Calculated properties

GGA-PBEsol predicts that LiLuZn (space group P-62m, No. 189) has a volumetric mass density of 7.080 g cm⁻³, an average nearest-neighbour interatomic distance of 2.719 Å, a lattice parameter a of 6.678 Å, a c of 4.505 Å and a mean bond length between the Li site and its 12 nearest neighbours of 2.993 Å.
r²SCAN predicts that Ca2PbSe3 (space group P-3m1, No. 164) has a volumetric mass density of 5.286 g cm⁻³, an average nearest-neighbour interatomic distance of 2.997 Å, a lattice parameter a of 4.253 Å, a c of 10.52 Å and a mean bond length between the Pb site and its 6 nearest neighbours of 3.088 Å.
r2SCAN+D3(BJ) gives tantalum oxytriiodide (TaOI3) (space group C2/m, No. 12) a volumetric mass density of 6.104 g cm⁻³, an average nearest-neighbour interatomic distance of 2.418 Å, a lattice parameter a of 14.75 Å, a cell length b of 3.862 Å, a c of 12.74 Å and a cell angle beta (conventional cell) of 120.0 degrees.
GGA-PBEsol gives niobium phosphide (NbP) (space group Pnma, No. 62) a volumetric mass density of 6.481 g cm⁻³, an average nearest-neighbour interatomic distance of 2.482 Å, a lattice parameter a of 5.966 Å, a cell length b of 3.299 Å, a c of 6.451 Å and a mean bond length between the Nb site and its 6 nearest neighbours of 2.563 Å. Experiment gives NbP (α) a density of 6.4 g/cm³ (X-ray).
r²SCAN gives NbAg3Au (space group Cm, No. 8) a volumetric mass density of 11.78 g cm⁻³, an average nearest-neighbour interatomic distance of 2.819 Å, a lattice parameter a of 8.935 Å, a cell length b of 4.194 Å, a c of 6.367 Å and a cell angle beta (conventional cell) of 133.5 degrees.
r²SCAN predicts that cadmium hafnate (CdHfO3) (space group R-3, No. 148) has a volumetric mass density of 8.567 g cm⁻³, an average nearest-neighbour interatomic distance of 2.081 Å, a lattice parameter a of 5.518 Å, a c of 14.95 Å and a mean bond length between the Hf site and its 6 nearest neighbours of 2.097 Å.
r²SCAN gives Lu2HfN3 (space group P-3m1, No. 164) a volumetric mass density of 12.56 g cm⁻³, an average nearest-neighbour interatomic distance of 2.301 Å, a lattice parameter a of 3.282 Å, a c of 8.089 Å and a mean bond length between the Lu site and its 6 nearest neighbours of 2.354 Å.
r²SCAN gives NbV3Fe4Sb4 (space group P-43m, No. 215) a volumetric mass density of 8.135 g cm⁻³, an average nearest-neighbour interatomic distance of 2.503 Å, a lattice parameter a of 5.801 Å, an avg. distance from Nb to its 4 NNs of 2.538 Å and an avg. distance from V to its 4 NNs of 2.503 Å.
r²SCAN gives HfPd2 (space group Fddd, No. 70) a volumetric mass density of 12.97 g cm⁻³, an average nearest-neighbour interatomic distance of 2.762 Å, a lattice parameter a of 5.012 Å, a cell length b of 8.469 Å, a c of 9.440 Å and a mean bond length between the Hf site and its 10 nearest neighbours of 2.820 Å.
r²SCAN predicts that BeAu2SiS4 (space group I-4, No. 82) has a volumetric mass density of 6.178 g cm⁻³, an average nearest-neighbour interatomic distance of 2.221 Å, a lattice parameter a of 5.513 Å, a c of 9.892 Å and an avg. distance from Au to its 4 NNs of 2.513 Å.
r²SCAN gives CdGaAlSTeSe2 (space group P1, No. 1) a volumetric mass density of 4.615 g cm⁻³, an average nearest-neighbour interatomic distance of 2.407 Å, a lattice parameter a of 5.849 Å, a cell length b of 5.916 Å, a c of 6.754 Å and an avg. distance from Se to its 3 NNs of 2.500 Å.
r²SCAN gives B3AlPSb3 (space group R3m, No. 160) a volumetric mass density of 5.022 g cm⁻³, an average nearest-neighbour interatomic distance of 2.270 Å, a lattice parameter a of 3.722 Å, a c of 37.69 Å and a mean bond length between the B site and its 4 nearest neighbours of 2.262 Å.